Simulation summary

K2Sr(SeO4)2 [R-3m] / r2SCAN shifted to the HSE06 gap / onset of direct absorption at 1 per μm 6.70 eV / calculated onset above band gap 0.65 eV / onset of direct absorption at 10 per μm 7.11 eV / direct absorption at 589 nm 0.00 per μm / efficiency of an ideal solar cell 0.5 μm thick by direct absorption 0.0 %
RbAuH₂F₈ [C2/m] / r2SCAN+rVV10 / electron mass (along b) 4.4 m_e / electron mass (along a) 8.6 m_e
Ti₄Mn₃Au [P4/mmm] / DFT-r2SCAN / interband ε2 (0.5 eV) 55 / interband ε2 (0.75 eV) 38 / interband ε2 (1 eV) 34 / interband ε2 (1.25 eV) 34 / interband ε2 (1.5 eV) 29 / interband ε2 (2 eV) 23
CoCuZnGa [P4mm] / DFT-r2SCAN / states at the Fermi level 0.34 per eV per atom
Sc₂IrPt [P4/mmm] / DFT-r2SCAN / formation energy -1.2 eV/atom
Y2NiZnSi2 [Pmm2] / DFT-HSE06 / calculated band gap 0.0 eV
Ag4CuSn3Se8 [C2/m] / DFT-r2SCAN / states at the Fermi level per eV per atom of its element (Ag 4d) 0.072 / states at the Fermi level per eV per atom of its element (Cu 3d) 0.39 / states at the Fermi level per eV per atom of its element (Sn 5s) 0.22 / states at the Fermi level per eV per atom of its element (Sn 5p) 0.061 / states at the Fermi level per eV per atom of its element (Se 4p) 0.32
Sc₆In₂B [Fm3̄m] / DFT-r2SCAN (remark: metallic, and in good metals electrons carry most of the heat) / bulk over shear modulus 1.36 / longitudinal sound speed 5.66 km/s / transverse sound speed 3.45 km/s / mean sound speed 3.81 km/s / Debye temperature 407 K / minimum lattice thermal conductivity 0.90 W/(m K)
Ag5GeO4 [P21/c] / DFT-r2SCAN / electron effective mass 0.67 m_e
Sr3CuSn3 [C2/m] / DFT-r2SCAN / mean Bader charge (Sr) 1.34 e / mean Bader charge (Cu) -0.47 e / mean Bader charge (Sn) -1.18 e
NpAuGa [P6₃/mmc] / DFT-r2SCAN / mean Bader basin volume (Np) 21.5 Å³ / mean Bader basin volume (Au) 25.8 Å³ / mean Bader basin volume (Ga) 18.1 Å³
YMg₅Ir₂ [Immm] / DFT-r2SCAN / interband ε2 (3 eV) 11 / interband ε2 (5 eV) 3.5
Rh₅Ga₂Si [Pbam] / DFT-r2SCAN / states at the Fermi level per eV per atom of its element (Rh 4d) 0.59 / states at the Fermi level per eV per atom of its element (Ga 4s) 0.017 / states at the Fermi level per eV per atom of its element (Ga 4p) 0.052 / states at the Fermi level per eV per atom of its element (Si 3p) 0.094
In₂Sn₄Bi [Cmmm] / DFT-r2SCAN / width of hyperbolic range 0.00 eV / mean interband ε2 from 800 to 2500 nm 87
Y₂Pt₅Cu₅ [Pmmm] / DFT-r2SCAN / nearest neighbours (Cu–Cu) 2.52 Å / nearest neighbours (Pt–Cu) 2.59 Å / nearest neighbours (Y–Pt) 2.90 Å
Zr₄Ru [I4/m] / DFT-r2SCAN / formation energy -0.3 eV/atom
BaRh₃As₂ [C2/m] / DFT-r2SCAN / permittivity at 633 nm (ε1) -3.0 / permittivity at 633 nm (ε2) 16
La₃CuGa [P2₁/m] / DFT-r2SCAN / states at the Fermi level per eV per atom of its element (La 5d) 0.92 / states at the Fermi level per eV per atom of its element (La 4f) 0.11 / states at the Fermi level per eV per atom of its element (Cu 3d) 0.11 / states at the Fermi level per eV per atom of its element (Ga 4s) 0.025 / states at the Fermi level per eV per atom of its element (Ga 4p) 0.39
Ba₂IrN₂ [I4/mmm] / DFT-r2SCAN / magnetisation 0.068 T / spin polarisation at Fermi level 25 %
BaPbSnCl₆ [P4₂nm] / r2SCAN+rVV10 / mean Bader charge (Ba) 1.63 e / mean Bader charge (Pb) 1.36 e / mean Bader charge (Sn) 1.38 e / mean Bader charge (Cl) -0.73 e
GdOs₂Si₂ [I4/mmm] / DFT-r2SCAN / unscreened plasma energy of free electrons 4.74 eV / least unscreened plasma energy over polarisations 4.27 eV / lowest plasmon 20.50 eV / sunlight absorbed by an opaque piece 49 % / daylight through a 10 nm film 39 % / width of hyperbolic range 0.00 eV
Ta4CS5 [C2/m] / DFT-r2SCAN / electrons per atom (filled shells, Ta 5d) 3.8 / electrons per atom (filled shells, C 2p) 3.3 / band centre from the Fermi level (filled shells, C 2p) -5.94 eV / electrons per atom (filled shells, S 3p) 4.5 / band centre from the Fermi level (filled shells, S 3p) -4.52 eV
TiFeRuSi [F4̄3m] / DFT-r2SCAN / calculated least direct gap 0.72 eV
Ti₄SnPN₂ [P6̄m2] / DFT-r2SCAN / elastic constant (C11) 280 GPa / elastic constant (C12) 112 GPa / elastic constant (C13) 117 GPa / elastic constant (C33) 325 GPa / elastic constant (C44) 123 GPa